Calculated properties

We ran DFT-LDA on Ba₅SrS₂Se₄ in C2/m, #12 (remark: doubtful: it includes the strain energy of another functional's geometry) and found that its formation energy is -2.27 eV atom⁻¹.

We ran SevenNet-l3i5 (machine-learned potential) on calcium metatantalate in C2/m, #12 and found that its formation energy is -2.99 eV atom⁻¹.

In experiments on SrSiO3 (C2/c), the formation enthalpy is -371.2 kcal/mol (single crystal, 298 K). When strontium metasilicate in P2₁2₁2₁, #19 is calculated with SevenNet-0+D3(BJ) (machine-learned potential), the formation energy is -3.10 eV atom⁻¹.

When lanthanum tantalate in Cmc2₁, #36 is calculated with SevenNet-0 (machine-learned potential), the formation energy is -3.29 eV atom⁻¹.

When CaZnAsI in R-3m, #166 is calculated with rVV10, the formation energy is -1.13 eV atom⁻¹.

When CdHfZn₄ in P6/mmm, #191 is calculated with rev-vdW-DF2 (remark: doubtful: it includes the strain energy of another functional's geometry), the formation energy is -0.15 eV atom⁻¹.

We ran DFT-LDA on LuTiSbO₆ in P312, #149 (remark: doubtful: it includes the strain energy of another functional's geometry) and found that its formation energy is -2.91 eV atom⁻¹.

We ran MACE-MPA-0+D3(BJ) (machine-learned potential) on K2Ag2ZrSe4 in C2/m and found that its formation energy is -0.97 eV atom⁻¹.

When BaAg₂S₂ in I4/mmm, #139 is calculated with r2SCAN meta-GGA, the formation energy is -1.03 eV atom⁻¹.

When NbPt₃ in P4/mmm, #123 is calculated with HSE06 hybrid DFT, the formation energy is -0.52 eV atom⁻¹.

We ran HSE06 hybrid DFT on Sc₂AsO₂ in I4/mmm, #139 and found that its formation energy is -2.73 eV atom⁻¹.

We ran HSE06 hybrid DFT on Cu8Ag in I4/mmm and found that its formation energy is 0.03 eV atom⁻¹.

When In3GaP2Sb2 in Cm is calculated with DFT-LDA, the formation energy is -0.13 eV atom⁻¹.

We ran DFT (PBEsol) on SrSnP in P4/nmm and found that its formation energy is -0.78 eV atom⁻¹.

When Ag₂CuIn in Imm2, #44 is calculated with WC (remark: doubtful: it includes the strain energy of another functional's geometry), the formation energy is 0.02 eV atom⁻¹.

We ran DFT (PBEsol) on titanium orthosilicate in I-4m2, #119 and found that its formation energy is -2.96 eV atom⁻¹.